4H-carborundum, B_C–As_Si complex, 4H polytype, charge +1, spin 1/2, on the quasi-cubic site of C and the quasi-cubic site of Si, about C1 symmetry, nucleus: Si with 3 C at 1.87 to 1.90 Å and 1 B at 2.00 Å, 2.0 Å from the atom with the most spin by HSE06 hybrid DFT (remark: probably depends on the cell's size; the isotropic part lacks core polarization) → ²⁹Si a_iso -0.99 MHz, ²⁹Si anisotropic HFCC A_aniso (A∥ = A_iso + 2A_aniso) -16.0 MHz